Calculated properties

[r2SCAN meta-GGA] intermetallic Ba5Ga2Bi5 (C2/m): a = 17.78 Å, b-axis lattice constant = 4.793 Å, lattice constant c = 13.26 Å, crystallographic density Dx = 6.828 g/cm3, average nearest-neighbor distance ⟨dNN⟩ = 3.140 Å, cell angle beta (conventional cell) = 126.3 degrees
[r2SCAN meta-GGA] MnRh2Sb (manganese rhodium antimonide) (I4/mmm), Fe_Mn defect, 1 in 8: a = 4.141 Å, lattice constant c = 7.118 Å, ⟨d⟩ from the doped site to its 12 NNs = 2.775 Å, volume change per atom = -0.265 %
[r2SCAN meta-GGA] PdNi2B (palladium nickel boride) (Cmcm), Ga_B defect, 1 in 6: a = 3.074 Å, b-axis lattice constant = 8.325 Å, lattice constant c = 6.689 Å, ⟨d⟩ from the doped site to its 9 NNs = 2.365 Å, volume change per atom = 4.254 %
[r2SCAN meta-GGA] MgCN2 (R-3m), Zr_Mg defect, 1 in 16: a = 3.262 Å, lattice constant c = 14.23 Å, ⟨d⟩ from the doped site to its 6 NNs = 2.289 Å, volume change per atom = 1.185 %
[r2SCAN meta-GGA] intermetallic InAg6Ga (P4/mmm): a = 5.880 Å, lattice constant c = 4.092 Å, crystallographic density Dx = 9.762 g/cm3, average nearest-neighbor distance ⟨dNN⟩ = 2.894 Å, Ga–neighbour distance averaged over the 12 closest atoms = 2.902 Å
[r2SCAN meta-GGA] In2GaPBi2 (F222): a = 6.312 Å, b-axis lattice constant = 6.314 Å, lattice constant c = 19.13 Å, crystallographic density Dx = 6.519 g/cm3, average nearest-neighbor distance ⟨dNN⟩ = 2.682 Å, Ga–neighbour distance averaged over the 4 closest atoms = 2.735 Å
[r2SCAN meta-GGA] Zr2Ti4NbN7 (zirconium titanium niobium nitride) (Immm), Mn_Ti defect (site 1 of 2), 25% Mn: a = 3.100 Å, b-axis lattice constant = 4.372 Å, lattice constant c = 21.82 Å, ⟨d⟩ from the doped site to its 6 NNs = 2.222 Å, volume change per atom = 1.171 %
[r2SCAN meta-GGA] Sr2HgP2 (strontium mercury phosphide) (Cmc2_1), Te_P defect (8-fold site), 1 in 12: a = 4.417 Å, b-axis lattice constant = 16.65 Å, lattice constant c = 7.583 Å, ⟨d⟩ from the doped site to its 8 NNs = 3.300 Å, volume change per atom = 3.191 %